Relaxed structures from a DFT study of Ru(Me-amd)(CO) adsorbed on Al/Ru-terminated RuAl(110)

They can include metastable forms and reference structures, such as a clean host or a free molecule. Learned potentials proposed many of the starting structures, and made any amorphous part.

A slab (Al32C5H9N2ORu33), relaxed in rev-vdW-DF2 with the first 32 atoms held:
82
Lattice="10.3674 0 0 -3.4558 9.7744 0 0 0 25" pbc="T T F"
Ru 0.864 1.222 6
Al 3.456 1.222 6
Ru 6.048 1.222 6
Al 8.639 1.222 6
Al 0 3.665 6
Ru 2.592 3.665 6
Al 5.184 3.665 6
Ru 7.776 3.665 6
Ru -0.864 6.109 6
Al 1.728 6.109 6
Ru 4.32 6.109 6
Al 6.912 6.109 6
Al -1.728 8.553 6
Ru 0.864 8.553 6
Al 3.456 8.553 6
Ru 6.048 8.553 6
Al 0 0 8.116
Ru 2.592 0 8.116
Al 5.184 0 8.116
Ru 7.776 0 8.116
Ru -0.864 2.444 8.116
Al 1.728 2.444 8.116
Ru 4.32 2.444 8.116
Al 6.912 2.444 8.116
Al -1.728 4.887 8.116
Ru 0.864 4.887 8.116
Al 3.456 4.887 8.116
Ru 6.048 4.887 8.116
Ru -2.592 7.331 8.116
Al 0 7.331 8.116
Ru 2.592 7.331 8.116
Al 5.184 7.331 8.116
Ru 0.856 1.235 10.204
Al 3.458 1.214 10.218
Ru 6.049 1.226 10.236
Al 8.627 1.218 10.233
Ru 2.596 3.646 10.183
Al 0.001 3.675 10.218
Al 5.203 3.672 10.225
Ru 7.77 3.663 10.235
Ru -0.882 6.125 10.198
Al 1.709 6.083 10.198
Ru 4.312 6.113 10.214
Ru 0.88 8.546 10.206
Ru 6.072 8.544 10.207
Al -1.706 8.572 10.201
Al 3.465 8.583 10.224
Al 6.906 6.09 10.285
Al 5.104 7.337 12.215
Al -0.004 0.011 12.289
Ru 2.591 0.005 12.303
Al 5.154 0.029 12.349
Ru -0.859 2.442 12.312
Al 1.731 2.441 12.338
Ru 4.306 2.472 12.305
Al -1.684 4.865 12.273
Ru 0.889 4.879 12.315
Al 3.446 4.864 12.254
Al -0.022 7.319 12.295
Ru 2.508 7.336 12.257
Al 6.894 2.472 12.353
Ru -2.539 7.334 12.401
Ru 7.723 0.013 12.516
Ru 6.104 4.968 12.551
N 5.41 6.251 14.213
Ru 6.053 8.34 14.187
N 7.581 6.907 14.418
C 6.712 5.745 14.478
C 4.373 9.45 14.486
H 3.374 6.389 14.708
C 4.305 5.981 15.143
H -0.94 6.168 15.199
H -1.162 7.939 15.228
H 4.168 4.901 15.304
C -1.672 6.978 15.369
H 6.225 3.886 15.452
H 7.939 4.319 15.526
O 3.859 9.637 15.546
C 6.919 4.727 15.571
H 4.487 6.486 16.107
H -2.038 6.912 16.409
H 6.765 5.173 16.572

A slab (Al32C5H9N2ORu33), relaxed in rev-vdW-DF2 with the first 32 atoms held:
82
Lattice="10.3674 0 0 -3.4558 9.7744 0 0 0 25" pbc="T T F"
Ru 0.864 1.222 6
Al 3.456 1.222 6
Ru 6.048 1.222 6
Al 8.639 1.222 6
Al 0 3.665 6
Ru 2.592 3.665 6
Al 5.184 3.665 6
Ru 7.776 3.665 6
Ru -0.864 6.109 6
Al 1.728 6.109 6
Ru 4.32 6.109 6
Al 6.912 6.109 6
Al -1.728 8.553 6
Ru 0.864 8.553 6
Al 3.456 8.553 6
Ru 6.048 8.553 6
Al 0 0 8.116
Ru 2.592 0 8.116
Al 5.184 0 8.116
Ru 7.776 0 8.116
Ru -0.864 2.444 8.116
Al 1.728 2.444 8.116
Ru 4.32 2.444 8.116
Al 6.912 2.444 8.116
Al -1.728 4.887 8.116
Ru 0.864 4.887 8.116
Al 3.456 4.887 8.116
Ru 6.048 4.887 8.116
Ru -2.592 7.331 8.116
Al 0 7.331 8.116
Ru 2.592 7.331 8.116
Al 5.184 7.331 8.116
Ru 0.88 1.23 10.177
Al 3.47 1.217 10.208
Ru 6.06 1.212 10.209
Al 8.657 1.233 10.189
Al 5.175 3.645 10.202
Al -0.01 3.67 10.226
Ru 2.566 3.658 10.185
Ru 7.753 3.674 10.201
Ru -0.849 6.108 10.224
Ru 4.344 6.115 10.249
Al -1.724 8.537 10.207
Ru 0.873 8.549 10.207
Al 3.446 8.54 10.22
Ru 6.033 8.531 10.25
Al 1.736 6.114 10.262
Al 6.934 6.12 10.276
Al 0.02 0.03 12.228
Al 3.463 4.738 12.206
Ru 2.565 0.028 12.286
Ru 7.711 0.102 12.268
Ru 4.344 2.374 12.305
Ru 9.508 2.418 12.294
Al 1.717 2.456 12.325
Al 6.915 2.51 12.309
Al -1.689 4.85 12.277
Al -0.032 7.385 12.295
Ru 0.848 4.916 12.413
Ru 6.068 4.897 12.411
Al 1.696 9.722 12.352
Ru -2.567 7.272 12.484
Ru 2.562 7.295 12.451
Al 5.164 7.501 12.466
C 2.322 5.899 13.958
Ru 4.286 5.909 14.117
N 6.461 7.734 14.103
N 6.33 5.403 14.404
C 7.178 6.579 14.446
O 1.336 5.405 14.541
H 5.81 9.662 14.645
C 6.43 8.849 15.061
H 5.931 3.514 15.215
H 7.67 3.91 15.171
C 6.66 4.322 15.35
H -2.938 9.257 15.281
H -1.52 7.553 15.391
H -1.455 5.792 15.48
C -2.133 6.654 15.524
H 5.954 8.509 15.997
H 6.606 4.685 16.39
H 7.778 6.686 16.532

A slab (Al32C5H9N2ORu33), relaxed in rev-vdW-DF2 with the first 32 atoms held:
82
Lattice="10.3674 0 0 -3.4558 9.7744 0 0 0 25" pbc="T T F"
Ru 0.864 1.222 6
Al 3.456 1.222 6
Ru 6.048 1.222 6
Al 8.639 1.222 6
Al 0 3.665 6
Ru 2.592 3.665 6
Al 5.184 3.665 6
Ru 7.776 3.665 6
Ru -0.864 6.109 6
Al 1.728 6.109 6
Ru 4.32 6.109 6
Al 6.912 6.109 6
Al -1.728 8.553 6
Ru 0.864 8.553 6
Al 3.456 8.553 6
Ru 6.048 8.553 6
Al 0 0 8.116
Ru 2.592 0 8.116
Al 5.184 0 8.116
Ru 7.776 0 8.116
Ru -0.864 2.444 8.116
Al 1.728 2.444 8.116
Ru 4.32 2.444 8.116
Al 6.912 2.444 8.116
Al -1.728 4.887 8.116
Ru 0.864 4.887 8.116
Al 3.456 4.887 8.116
Ru 6.048 4.887 8.116
Ru -2.592 7.331 8.116
Al 0 7.331 8.116
Ru 2.592 7.331 8.116
Al 5.184 7.331 8.116
Ru 0.855 1.232 10.195
Al 3.454 1.193 10.166
Ru 6.057 1.229 10.209
Al 8.653 1.226 10.212
Ru 2.577 3.646 10.196
Al -0.011 3.697 10.242
Al 5.196 3.667 10.246
Ru 7.774 3.664 10.226
Ru -0.87 6.109 10.222
Ru 4.313 6.122 10.21
Al 6.912 6.111 10.209
Ru 0.89 8.541 10.207
Al -1.724 8.565 10.224
Al 3.465 8.565 10.205
Ru 6.049 8.551 10.22
Al 1.696 6.102 10.28
Al 3.398 4.835 12.14
Ru 2.643 0.084 12.297
Ru -0.834 2.438 12.317
Al 6.977 2.406 12.309
Al 1.712 2.47 12.305
Al -1.719 4.876 12.343
Ru 7.734 7.317 12.311
Al -0.073 7.398 12.273
Al 1.769 9.756 12.313
Ru 4.365 9.768 12.287
Ru 4.351 2.394 12.395
Ru 6.022 4.867 12.428
Al 5.161 7.3 12.402
Ru 2.581 7.364 12.395
Al -3.406 9.773 12.352
Ru 0.855 5.007 12.591
C 4.953 3.728 13.738
Ru 3.879 5.722 14.277
N 1.976 4.784 14.42
N 2.312 7.028 14.393
C 1.274 5.998 14.508
O 4.922 3.974 14.97
H 2.383 2.845 15.097
H 3.205 8.735 15.2
H -0.374 7.134 15.314
H 1.423 8.737 15.305
H 0.72 3.403 15.431
C 1.776 3.712 15.398
H -0.567 5.379 15.431
C 2.326 8.107 15.391
C 0.163 6.194 15.508
H 2.106 4.042 16.398
H 2.383 7.697 16.414
H 0.557 6.222 16.54

A slab (Al32C5H9N2ORu33), relaxed in rev-vdW-DF2 with the first 32 atoms held:
82
Lattice="10.3674 0 0 -3.4558 9.7744 0 0 0 25" pbc="T T F"
Ru 0.864 1.222 6
Al 3.456 1.222 6
Ru 6.048 1.222 6
Al 8.639 1.222 6
Al 0 3.665 6
Ru 2.592 3.665 6
Al 5.184 3.665 6
Ru 7.776 3.665 6
Ru -0.864 6.109 6
Al 1.728 6.109 6
Ru 4.32 6.109 6
Al 6.912 6.109 6
Al -1.728 8.553 6
Ru 0.864 8.553 6
Al 3.456 8.553 6
Ru 6.048 8.553 6
Al 0 0 8.116
Ru 2.592 0 8.116
Al 5.184 0 8.116
Ru 7.776 0 8.116
Ru -0.864 2.444 8.116
Al 1.728 2.444 8.116
Ru 4.32 2.444 8.116
Al 6.912 2.444 8.116
Al -1.728 4.887 8.116
Ru 0.864 4.887 8.116
Al 3.456 4.887 8.116
Ru 6.048 4.887 8.116
Ru -2.592 7.331 8.116
Al 0 7.331 8.116
Ru 2.592 7.331 8.116
Al 5.184 7.331 8.116
Ru 0.856 1.219 10.216
Al 3.455 1.224 10.213
Ru 6.051 1.231 10.217
Al 8.633 1.219 10.226
Al 0.007 3.663 10.216
Ru 2.598 3.659 10.196
Al 5.213 3.676 10.237
Ru 7.778 3.659 10.223
Ru -0.876 6.117 10.202
Al 1.713 6.108 10.226
Ru 4.298 6.097 10.184
Ru 0.876 8.549 10.203
Al -1.712 8.557 10.199
Ru 6.07 8.554 10.203
Al 6.914 6.08 10.282
Al 3.453 8.576 10.261
Al 5.148 7.268 12.115
Al 5.128 0.072 12.294
Al 1.722 2.436 12.343
Al 6.895 2.445 12.344
Ru 9.498 2.423 12.317
Ru 4.297 2.492 12.304
Al -1.679 4.855 12.264
Ru 0.881 4.87 12.303
Al 3.446 4.909 12.294
Al 0.002 7.312 12.296
Ru -0.877 9.771 12.283
Ru -2.539 7.333 12.411
Ru 2.538 7.378 12.394
Al 6.876 9.771 12.375
Ru 4.274 9.746 12.474
Ru 6.128 4.928 12.592
C 3.964 8.434 13.995
Ru 5.921 8.107 14.181
N 5.567 5.943 14.406
N 7.635 6.905 14.425
C 6.928 5.637 14.527
O 2.961 7.915 14.527
H 3.588 5.701 15.061
H -0.806 6.457 15.238
H -1.276 8.178 15.215
H 8.471 4.361 15.335
H 6.841 3.678 15.421
H 4.655 4.313 15.425
C 4.6 5.411 15.373
C -1.646 7.159 15.381
C 7.415 4.608 15.517
H 4.792 5.842 16.372
H -2.009 7.072 16.42
H 7.317 4.978 16.554

A slab (Al32C5H9N2ORu33), relaxed in rev-vdW-DF2 with the first 32 atoms held:
82
Lattice="10.3674 0 0 -3.4558 9.7744 0 0 0 25" pbc="T T F"
Ru 0.864 1.222 6
Al 3.456 1.222 6
Ru 6.048 1.222 6
Al 8.639 1.222 6
Al 0 3.665 6
Ru 2.592 3.665 6
Al 5.184 3.665 6
Ru 7.776 3.665 6
Ru -0.864 6.109 6
Al 1.728 6.109 6
Ru 4.32 6.109 6
Al 6.912 6.109 6
Al -1.728 8.553 6
Ru 0.864 8.553 6
Al 3.456 8.553 6
Ru 6.048 8.553 6
Al 0 0 8.116
Ru 2.592 0 8.116
Al 5.184 0 8.116
Ru 7.776 0 8.116
Ru -0.864 2.444 8.116
Al 1.728 2.444 8.116
Ru 4.32 2.444 8.116
Al 6.912 2.444 8.116
Al -1.728 4.887 8.116
Ru 0.864 4.887 8.116
Al 3.456 4.887 8.116
Ru 6.048 4.887 8.116
Ru -2.592 7.331 8.116
Al 0 7.331 8.116
Ru 2.592 7.331 8.116
Al 5.184 7.331 8.116
Ru 0.86 1.194 10.195
Ru 6.046 1.226 10.221
Al 8.635 1.232 10.205
Al -0.025 3.658 10.242
Ru 2.619 3.688 10.193
Ru 7.764 3.667 10.236
Ru -0.871 6.095 10.208
Al 1.738 6.136 10.171
Ru 4.332 6.098 10.195
Al 6.9 6.109 10.222
Al -1.728 8.541 10.216
Al 3.457 8.542 10.22
Ru 0.848 8.556 10.203
Ru 6.05 8.559 10.222
Al 3.471 1.217 10.265
Al 5.182 3.634 10.267
Al 1.73 2.489 12.063
Ru 7.842 0.019 12.296
Al 3.473 4.873 12.328
Ru 6.025 4.888 12.334
Al 8.58 4.919 12.318
Al -0.029 7.348 12.319
Ru 2.568 7.266 12.292
Al 5.16 7.33 12.348
Ru 7.747 7.333 12.294
Al 1.812 9.729 12.254
Al 0.065 0.036 12.426
Al 6.873 2.44 12.354
Ru 0.833 4.945 12.37
Ru -0.816 9.738 12.418
Ru -0.833 2.46 12.481
Ru 4.25 2.343 12.694
C 0.305 3.561 13.722
Ru 1.749 1.746 14.27
N 3.119 0.264 14.4
C 4.254 1.195 14.559
N 3.651 2.454 14.706
O 0.627 3.462 14.93
H 2.407 9.609 15.06
H 6.226 1.544 15.344
H -1.464 8.501 15.265
C 5.432 0.787 15.405
H 0.302 8.284 15.415
C -0.517 9.024 15.448
H 3.459 4.362 15.523
H 5.119 3.704 15.592
C 4.051 3.452 15.692
H -0.54 9.492 16.448
H 5.134 0.672 16.462
H 3.851 3.079 16.711

A slab (Al32C5H9N2ORu33), relaxed in rev-vdW-DF2 with the first 32 atoms held:
82
Lattice="10.3674 0 0 -3.4558 9.7744 0 0 0 25" pbc="T T F"
Ru 0.864 1.222 6
Al 3.456 1.222 6
Ru 6.048 1.222 6
Al 8.639 1.222 6
Al 0 3.665 6
Ru 2.592 3.665 6
Al 5.184 3.665 6
Ru 7.776 3.665 6
Ru -0.864 6.109 6
Al 1.728 6.109 6
Ru 4.32 6.109 6
Al 6.912 6.109 6
Al -1.728 8.553 6
Ru 0.864 8.553 6
Al 3.456 8.553 6
Ru 6.048 8.553 6
Al 0 0 8.116
Ru 2.592 0 8.116
Al 5.184 0 8.116
Ru 7.776 0 8.116
Ru -0.864 2.444 8.116
Al 1.728 2.444 8.116
Ru 4.32 2.444 8.116
Al 6.912 2.444 8.116
Al -1.728 4.887 8.116
Ru 0.864 4.887 8.116
Al 3.456 4.887 8.116
Ru 6.048 4.887 8.116
Ru -2.592 7.331 8.116
Al 0 7.331 8.116
Ru 2.592 7.331 8.116
Al 5.184 7.331 8.116
Ru 0.873 1.218 10.202
Al 3.459 1.225 10.203
Ru 6.053 1.218 10.203
Al 8.643 1.227 10.214
Al -0.004 3.658 10.212
Ru 2.587 3.667 10.205
Al 5.194 3.662 10.214
Ru 7.77 3.667 10.217
Ru -0.864 6.105 10.215
Al 1.736 6.124 10.224
Ru 4.326 6.095 10.194
Al -1.732 8.533 10.222
Ru 0.865 8.55 10.207
Ru 6.057 8.553 10.215
Al 6.93 6.1 10.278
Al 3.453 8.55 10.259
Al 5.202 7.241 12.21
Al 0 0.05 12.315
Ru 2.593 0.004 12.278
Al 5.148 0.039 12.294
Al 1.714 2.443 12.336
Al 6.9 2.414 12.32
Ru 4.293 2.457 12.287
Ru 9.486 2.457 12.311
Al -1.703 4.883 12.307
Ru 0.881 4.879 12.288
Al 3.453 4.91 12.301
Al 0.008 7.324 12.307
Ru 6.075 4.851 12.434
Ru 2.581 7.357 12.418
Ru 4.279 9.768 12.426
Ru -2.581 7.3 12.49
C 4.079 8.445 13.953
Ru 6.034 8.46 14.172
N 6.004 5.257 14.477
O 3.151 7.847 14.541
N 7.57 7.09 14.555
H 4.899 3.497 14.734
H -1.047 8.166 15.001
C 6.517 6.328 15.11
C 5.073 4.439 15.269
H 4.098 4.948 15.394
C -1.641 7.355 15.438
H -1.012 6.449 15.503
H 5.484 4.202 16.265
H -1.943 7.649 16.455
C 6.181 6.583 16.568
H 5.108 6.446 16.744
H 6.434 7.614 16.853
H 6.73 5.905 17.245
